monoclinic Ga3 In3 S1 Se5 [Cm, no. 8]
functional: DFT-LDA
remark: doubtful: it includes the strain energy of another functional's geometry
heat of formation: -0.53 eV atom⁻¹

orthorhombic Hf1 Si4 Ti3 [Pmc2_1, no. 26]
functional: hybrid DFT (HSE06)
remark: doubtful: it includes the strain energy of another functional's geometry
heat of formation: -0.82 eV atom⁻¹

orthorhombic Bi1 In3 S2 Se1 Te3 [Imm2, no. 44]
functional: SOGGA
remark: doubtful: it includes the strain energy of another functional's geometry
heat of formation: -0.17 eV atom⁻¹

monoclinic Ga2 In1 Te3 [Cm, no. 8], ultrathin sheet, 1 layer
functional: PET-OMat-S+D3(BJ) (machine-learned potential)
heat of formation: -0.22 eV atom⁻¹

tetragonal Ga2 Te5 [I4/m, no. 87]
functional: r2SCAN+D3(BJ)
heat of formation: -0.30 eV atom⁻¹

monoclinic Ba1 Mo2 Se3 W1 [P2_1/m, no. 11]
functional: optPBE-vdW
heat of formation: -0.78 eV atom⁻¹

La2Ni3Pd3Au [Cm]
functional: MACE-MPA-0 (machine-learned potential)
heat of formation: -0.53 eV atom⁻¹

tetragonal Cd1 Hg1 Mg1 S4 Zn1 [I-4, no. 82]
functional: SOGGA
heat of formation: -0.71 eV atom⁻¹